Calculations on Hg$_2$GeSiAs$_4$ (Fmm2) with r²SCAN yield a formation enthalpy of 0.05 eV atom⁻¹.
Calculations on Al$_2$WOF$_5$ (I4mm) (at the lattice parameters of WTl$_2$OF$_5$) with LDA (remark: doubtful: the average over energy may be far from the value at the Fermi level itself, and can even change the other way) yield a density of states within about 0.2 eV of the Fermi energy of 0.609 states/eV per atom.
With r2SCAN+SOC, we obtain for Pd$_4$TiMg (Cmmm) a density of states within about 0.2 eV of the Fermi energy of 0.561 states/eV per atom.
With HSE06, we obtain for Fe$_2$Te (Cmcm) a density of states within about 0.2 eV of the Fermi energy of 0.319 states/eV per atom, a spin polarization near the Fermi level of 5.68 % and a maximum spin magnetic moment on a single atom of 3.031 μ_B.
With rVV10, we obtain for Ti2MoTe6 (C2/m) a net magnetic moment μ of 0.11 μB per atom.
With GLLB-SC, we obtain for Rb$_2$GeClBr$_5$ (I4mm) (biaxial ε$_∥$ = +2.4%, (001) plane) an average electron effective mass of 0.55 m₀.
Calculations on RhLi$_2$Cs$_2$O$_4$ (Immm) with HSE06 yield a maximum spin magnetic moment on a single atom of 0.626 μ_B.
With SevenNet-l3i5 (machine-learned potential), we obtain for La2YBiO4Te2 (Amm2) (remark: without LO-TO splitting) a highest Γ-point phonon frequency of 490 cm⁻¹.
Calculations on PdCr$_2$Te$_6$ (P$\bar{3}$1m) with OFR2 yield a net magnetic moment μ of 0.58 μB per atom.
With HSE12s, we obtain for FeCu12In3 (P4/mmm) (+4.5% uniaxial strain along [100], other dimensions held) a net magnetic moment μ of 0.22 μB per atom.
With GGA-PBEsol, we obtain for NiPd$_2$Mn (P4/mmm) (remark: not the ground state) a min. optical phonon freq. at Γ (imag. as negative) of 100.8 cm⁻¹.
With r2SCAN-L, we obtain for TaNbRu2Cu4 (Pmm2) a density of states within about 0.2 eV of the Fermi energy of 0.681 states/eV per atom.